{"compound": "Ag₂Cl₆NaSc", "space_group": "R3", "system": "at 6 GPa", "method": "DFT-PBEsol", "polycrystalline shear modulus in the Voigt-Reuss-Hill approximation [GPa]": 8.04, "Young's modulus (Voigt–Reuss–Hill average) [GPa]": 23.11, "elastic constant C11 [GPa]": 80.41, "elastic constant C12 [GPa]": 62.78, "elastic constant C13 [GPa]": 58.18}
{"compound": "N₂NbSc", "space_group": "P6₃/mmc", "method": "DFT (LDA)", "calculated electronic band gap [eV]": 0.0}
{"compound": "Co₅Mo", "space_group": "Cmmm", "method": "DFT-PBEsol", "volume per atom [Å^3/atom]": 11}
{"compound": "CrGeMnV", "space_group": "F4̄3m", "system": "-3.6% uniaxial strain along [110], other dimensions held", "method": "DFT-r2SCAN", "remark": "doubtful", "net magnetization [μB/atom]": 0.5}
{"compound": "Hf₅MoRu₄", "space_group": "P4/mmm", "method": "HISS", "D(E) averaged from about 0.2 eV below to about 0.2 eV above EF [states/eV per atom]": 0.370}
{"compound": "ordered SbGaS₀.₅Se₂.₅", "space_group": "Cm", "system": "-1.5% uniaxial strain along [001]", "method": "SCAN+rVV10", "calculated direct gap Eg,dir [eV]": 0.732}
{"compound": "Pd₃Si", "space_group": "Pm3̄m", "method": "SG4", "elastic constant C44 [GPa]": 97.54, "Poisson's ratio from the Hill-averaged bulk and shear moduli": 0.339, "polycrystalline longitudinal sound velocity [km/s]": 5.489, "isotropic aggregate VS [km/s]": 2.708, "Debye temperature ΘD from the average sound velocity [K]": 376.7}
{"compound": "ordered SrMg₀.₂₅Zn₀.₇₅Ge", "space_group": "Imm2", "method": "DFT-PBEsol", "lowest zone-centre optic mode frequency (negative when imaginary) [cm⁻¹]": 59.29}
{"compound": "InMgSbSn", "space_group": "P4mm", "system": "-1.5% uniaxial strain along [001]", "method": "DFT-PBEsol", "uniaxial stress σ (positive in tension) [GPa]": -0.492}
{"compound": "Al₆OsReU₄", "space_group": "P3̄m1", "system": "+3% uniaxial strain along [0001]", "method": "DFT (LDA)", "volume per atom [Å^3/atom]": 17}
{"compound": "Co₅Ta₃", "space_group": "Cmmm", "system": "-2.4% uniaxial strain along [010]", "method": "PET-OMat-S (machine-learned potential)", "volume per atom [Å^3/atom]": 13}
{"compound": "C₄H₆S", "space_group": "C2/c", "method": "HSE06+D3(BJ)", "remark": "without LO-TO splitting", "ω_max(Γ) [cm⁻¹]": 3168}
{"compound": "AuCuSn₈", "space_group": "C222", "method": "DFT-r2SCAN", "volume per atom [Å^3/atom]": 25}
{"compound": "O₄TaTi", "space_group": "P2₁/c", "method": "DFT-r2SCAN", "net magnetization [μB/atom]": 0.2}
{"compound": "Al₂GeS₄", "space_group": "C2/m", "method": "DFT-r2SCAN", "orientationally averaged effective hole mass (harmonic average) [m0]": 0.252}
{"compound": "diphosphorus trisulfide", "space_group": "P2₁/m", "method": "HSE06+D3(BJ)", "me* [m0]": 0.04}